Calculated properties

Crystal; Space group; System; Functional; Remark; Result
TaN; P-62m; Na migration by the vacancy mechanism, on Ta's site, paired with a vacancy of Ta; optB86b-vdW on r2SCAN geometries; "not checked against measurements; may not be converged with the cell's size"; solute-vacancy binding energy (positive if they attract) -0.50 eV
Ga2O3 in the amorphous phase; -; "O atom (bonded to 3 Ga; 3.54 Å from the defect) at an O vacancy holding one H (charge -1; as H on metal; the missing O was bonded to 3 Ga; nearest metals Ga at 1.9 Å, Ga at 2.0 Å, Ga at 2.2 Å, Ga at 3.0 Å and Ga at 3.2 Å)"; DFT (r2SCAN); "such values missed their lab check; a learned potential made the glass; metals trap two of the electrons"; "quadrupole coupling C_Q of ¹⁷O 4.43 MHz; field-gradient asymmetry η 0.66"
transition state of the gas-phase oxidative addition Ir(acac)(cod) + N2H4 → Ir(acac)(NH2)2(cod); -; "singlet path; acac: acetylacetonate, cod: 1,5-cyclooctadiene"; ωB97X-D3(BJ); spin-contaminated; "magnitude of the imaginary frequency 773 cm-1; total Hirshfeld charge on the first reactant's atoms -0.11 e; magnitude of the net spin population on the first reactant's atoms 0.34"
TiSi; Pnma; interstitial H next to a vacancy of Ti; DFT (r2SCAN); not checked against measurements; "formation energy relative to that of H's most stable site (extreme Ti-rich limit, where a native defect costs no energy) 4.23 eV; formation energy relative to that of H's most stable site (extreme Si-rich limit, where a native defect costs no energy) 0.22 eV; formation energy relative to that of H's most stable site (chemical potentials midway between their two extremes) 1.97 eV"
GaN, layered hexagonal, buckling suppressed by constraint, cation-site dopants Zn (4.17%) and Ge (4.17%); -; unstressed, disorder represented by a single Ga44Zn2Ge2N48 quasirandom cell; DFT (r2SCAN); the same calculation in HSE06 missed its lab check; computed band gap (counting any defect levels) 1.75 eV
the reaction AlBr3* → AlBr2* + Br* on Al-terminated D023-ZrAl3(110); -; -; harmonic transition-state theory on rev-vdW-DF2; this method missed its lab check on barriers; "log10 of the forward rate constant in s⁻¹ (200 °C) 12.3; log10 of the forward rate constant in s⁻¹ (300 °C) 12.3; log10 of the forward rate constant in s⁻¹ (400 °C) 12.4; log10 of the backward rate constant in s⁻¹ (300 °C, per site at unit coverages) 11.0; log10 of the reaction probability per collision from the gas (300 °C) 0.0"
first intermediate in the cleavage of the Si–O bond of the SiO2 cluster model Si(OH)F2-OSiH3 by H3PO4 in aqueous solution; -; "4 further explicit waters, etchant at 1 mol/L, associative path; at this point: adduct"; ωB97M-V/SMD//B3LYP-D4; -; "Si-O Wiberg bond order (bond to the leaving group) 0.70; intrinsic atomic orbital charge on the central Si 1.97 e; intrinsic atomic orbital charge on the leaving O -1.02 e"
scandium trialuminide (Al3Sc); Pm-3m; L1₂ structure, uniaxial deformation normal to (110) with the transverse lattice parameters held fixed; DFT (r2SCAN); past the first instability in r2SCAN; "lowest phonon frequency (over a small supercell's wavevectors without the translations, negative if imaginary, at 24% tensile strain) -0.77 THz; lowest phonon frequency (over a small supercell's wavevectors without the translations, negative if imaginary, at 27% tensile strain) -1.50 THz; lowest phonon frequency (over a small supercell's wavevectors without the translations, negative if imaginary, at 30% tensile strain) -1.81 THz"